According to DD-PBE0 on HSE06 geometries, Al substituting for Zr next to W substituting for Hf (Al_Zr–W_Hf) in ordered Hf0.5Zr0.5O2 in Pc, monoclinic (polar orthorhombic phase, Hf and Zr in alternate (001) planes, charge -1, spin 1, about C1 symmetry, nucleus: Zr with 7 O at 2.04 to 2.28 Å, 3.46 Å from the atom with the most spin) (remark: not checked against measurements) has a CQ(⁹¹Zr) of 21.8 MHz.
According to r2SCAN on HSE06 geometries, Ge substituting for Zr next to Ge substituting for Zr (Ge_Zr–Ge_Zr) in baddeleyite (ZrO2) (charge -1, spin 1/2, about C1 symmetry, nucleus: Zr with 7 O at 2.05 to 2.27 Å, 3.64 Å from the atom with the most spin) (remark: this charge is never the stable one) has a CQ(⁹¹Zr) of -20.2 MHz and an atomic spin population (Voronoi partitioning) of 0.010 electrons.
At the HSE06 hybrid DFT level, F on O's site in ZrSiO4 in I41/amd (charge 0, spin 1/2, about Cs symmetry, nucleus: Zr with 8 O at 2.12 to 2.31 Å, 3.63 Å from the atom with the most spin) (remark: not checked against measurements; this charge is never the stable one) shows a CQ(⁹¹Zr) of -22.8 MHz and a ηQ of 0.13.
According to HSE06 hybrid DFT, Zr substituting for Hf next to an O vacancy (Zr_Hf–V_O) in monoclinic HfO2 (charge +1, spin 1/2, on the O site with 3 Hf at a mean 2.08 Å, about C1 symmetry, nucleus: Zr with 6 O at 2.03 to 2.24 Å, part of the defect and with the most spin) has a CQ(⁹¹Zr) of -55.7 MHz, a ηQ of 0.45, an atomic spin population (Voronoi partitioning) of 0.291 electrons, an integrated s spin density inside the atomic PAW sphere of 0.026 electrons, a p-orbital spin population in the atom's PAW sphere of 0.008 electrons and an atomic d spin population ρd (PAW sphere) of 0.102 electrons.